Task: estimate the r²SCAN result for the (110) Ga32As7P24Cl surface (space group P-43m).
Answer: surface energy σ 0.73 J m-2

Task: estimate the r2SCAN+rVV10 result for Ra2InSb2F (space group P42/mcm).
Answer: atomic volume 34.4 Å³ per atom

Q: What does r²SCAN give for BaHfV2O8 (space group C2/m)?
A: The mass density is 4.62 g cm⁻³, the energy relative to competing phases is -10 meV atom⁻¹ and the cohesive energy of the solid is 6.47 eV per atom.

Task: estimate the r2SCAN+rVV10 result for Pr2VO4(AsO4) (space group I-4m2).
Answer: mass density 5.09 g cm⁻³ and energy relative to competing phases 11 meV atom⁻¹

Task: estimate the G₀W₀@r2SCAN result for RbYS2 (space group R-3m) (start: r²SCAN).
Answer: G0W0-corrected r2SCAN minimum direct band gap 4.81 eV and E_g,dir − E_g (G0W0 on r2SCAN) 0.70 eV

Task: estimate the r2SCAN+rVV10 result for the (20-1) surface of Pb4Pt3Sn5O24 (space group P2).
Answer: surface energy σ 1.40 J m-2

Q: What does HSE give for Pb15ZnS32 (space group C2)?
A: The E_f is -0.31 eV per atom.

Q: What does r²SCAN give for the (110) RhSbSe surface (space group P213)?
A: The surface energy σ is 1.26 J m-2.

Task: estimate the r²SCAN result for the (010) surface of calcium metaborate(II).
Answer: surface energy σ 0.44 J m-2

Task: estimate the r²SCAN result for the (001) Sc2B3C surface (space group Fmmm).
Answer: WF 3.28 eV

Q: What does r2SCAN+rVV10 give for GaRhSe3 (space group R3m)?
A: The mass density is 6.24 g cm⁻³, the energy relative to competing phases is 24 meV atom⁻¹ and the cohesive energy of the solid is 3.98 eV per atom.

Q: What does r²SCAN give for lead hafnium oxide (space group R-3)?
A: The rigidity modulus is 23 GPa and the Young's modulus E is 58 GPa.